With MN12-SX, we obtain for Fr2PtF6 (space group Fm-3m) (on the lattice of Fr2NiF6) an optical absorption threshold at 10 per micron of 7.659 eV, a R at 589 nm of 4.772 %, a RI at 589 nm of 1.559, an imaginary part of the refractive index at 589 nm of 0.000, a RI at 193 nm of 1.744 and an imaginary part of the refractive index at 193 nm of 0.000. With r²SCAN, we obtain for thortveitite-type scandium digermanate (space group C2/m, no. 12) an optical absorption threshold at 10 per micron of 5.492 eV, a R at 589 nm of 9.863 %, a RI at 589 nm of 1.916, an imaginary part of the refractive index at 589 nm of 0.000, a RI at 193 nm of 2.525 and an imaginary part of the refractive index at 193 nm of 0.707. Experimentally, it has a refractive index of 1.847. With GGA-PBEsol, we obtain for thortveitite-type indium pyrosilicate (pressure: 10 GPa) an optical absorption threshold at 10 per micron of 5.057 eV, a R at 589 nm of 9.356 %, a RI at 589 nm of 1.881, an imaginary part of the refractive index at 589 nm of 0.000, a RI at 193 nm of 2.040 and an imaginary part of the refractive index at 193 nm of 0.469. Calculations on pyrochlore Bi2Sn2O7 (space group Fd-3m) (+2% uniaxial strain along [110], other dimensions held) with r²SCAN yield an optical absorption threshold at 10 per micron of 3.904 eV, a R at 589 nm of 17.54 %, a RI at 589 nm of 2.441, an imaginary part of the refractive index at 589 nm of 0.000, a RI at 193 nm of 1.921 and an imaginary part of the refractive index at 193 nm of 1.968. With GGA-PBEsol, we obtain for calcite-type gallium orthoborate (space group R-3c, no. 167) (lattice parameters set to IrBO₃ values) an optical absorption threshold at 10 per micron of 5.415 eV, a R at 589 nm of 11.18 %, a RI at 589 nm of 2.005, an imaginary part of the refractive index at 589 nm of 0.000, a RI at 193 nm of 2.318 and an imaginary part of the refractive index at 193 nm of 0.893. With PBE0, we obtain for ScGa2InN4 (space group Pmm2) an optical absorption threshold at 10 per micron of 4.080 eV, a R at 589 nm of 16.25 %, a RI at 589 nm of 2.350, an imaginary part of the refractive index at 589 nm of 0.000, a RI at 193 nm of 3.199 and an imaginary part of the refractive index at 193 nm of 0.956. Calculations on Sr₂Sc₂O₅ (space group P4/mmm, no. 123) with r²SCAN yield an optical absorption threshold at 10 per micron of 4.778 eV, a R at 589 nm of 11.86 %, a RI at 589 nm of 2.050, an imaginary part of the refractive index at 589 nm of 0.000, a RI at 193 nm of 2.723 and an imaginary part of the refractive index at 193 nm of 1.156. Calculations on MgSnO₃ (magnesium metastannate) (space group P4/mbm, no. 127) with GGA-PBEsol yield an optical absorption threshold at 10 per micron of 3.536 eV, a R at 589 nm of 13.79 %, a RI at 589 nm of 2.173, an imaginary part of the refractive index at 589 nm of 0.122, a RI at 193 nm of 2.203 and an imaginary part of the refractive index at 193 nm of 0.760. Calculations on LiNbCoAl (space group F-43m, no. 216) (under uniaxial strain of -2.4% in the [110] direction) with mBJ yield an optical absorption threshold at 10 per micron of 1.161 eV, a R at 589 nm of 69.46 %, a RI at 589 nm of 5.529, an imaginary part of the refractive index at 589 nm of 5.458, a RI at 193 nm of 1.796 and an imaginary part of the refractive index at 193 nm of 2.442. With LDA, we obtain for BaSrAgSb (space group F-43m, no. 216) an optical absorption threshold at 10 per micron of 0.611 eV, a R at 589 nm of 48.37 %, a RI at 589 nm of 4.392, an imaginary part of the refractive index at 589 nm of 2.226, a RI at 193 nm of 0.834 and an imaginary part of the refractive index at 193 nm of 1.420. With r²SCANh, we obtain for Ge2Bi2S5 (space group P-3m1) (+2.4% biaxial strain in the (0001) plane, other dimensions held) an optical absorption threshold at 10 per micron of 1.873 eV, a R at 589 nm of 46.88 %, a RI at 589 nm of 5.227, an imaginary part of the refractive index at 589 nm of 0.763, a RI at 193 nm of 0.782 and an imaginary part of the refractive index at 193 nm of 1.967. Calculations on ZnCN₂ (zinc carbodiimide) (space group R-3m, no. 166) with TM yield an optical absorption threshold at 10 per micron of 4.111 eV, a R at 589 nm of 16.78 %, a RI at 589 nm of 2.388, an imaginary part of the refractive index at 589 nm of 0.000, a RI at 193 nm of 2.001 and an imaginary part of the refractive index at 193 nm of 1.254. Calculations on CN6O (space group Pnma) with r²SCAN+D3(BJ) yield an optical absorption threshold at 10 per micron of 4.053 eV, a R at 589 nm of 11.13 %, a RI at 589 nm of 2.002, an imaginary part of the refractive index at 589 nm of 0.000, a RI at 193 nm of 1.980 and an imaginary part of the refractive index at 193 nm of 0.413. With evGW0@PBEsol, we obtain for epsilon-bismuth trioxide (space group Pccn, no. 56) (+2% [100] uniaxial strain, lateral dimensions fixed) an optical absorption threshold at 10 per micron of 4.068 eV, a R at 589 nm of 15.70 %, a RI at 589 nm of 2.312, an imaginary part of the refractive index at 589 nm of 0.000, a RI at 193 nm of 2.387 and an imaginary part of the refractive index at 193 nm of 1.587. Measurements on unstrained Bi2O3 (monoclinic, P21/c) find a refractive index of 2.45 (at 589 nm, only one index listed). With HSE06, we obtain for ZnTe (zinc telluride) (space group P4₂/mnm, no. 136) ([110]–[001] shear strain: +4.5%) an optical absorption threshold at 10 per micron of 3.356 eV, a R at 589 nm of 22.76 %, a RI at 589 nm of 2.825, an imaginary part of the refractive index at 589 nm of 0.004, a RI at 193 nm of 2.142 and an imaginary part of the refractive index at 193 nm of 2.265. When unstrained ZnTe (cubic, F-43m) is measured, the refractive index is 2.99 (at 633 nm). Calculations on GaVO₄ (gallium orthovanadate) (space group P2/c, no. 13) (lattice parameters set to GaTaO₄ values) with SCAN+rVV10 yield an optical absorption threshold at 10 per micron of 2.249 eV, a R at 589 nm of 31.16 %, a RI at 589 nm of 3.504, an imaginary part of the refractive index at 589 nm of 0.271, a RI at 193 nm of 2.084 and an imaginary part of the refractive index at 193 nm of 1.579.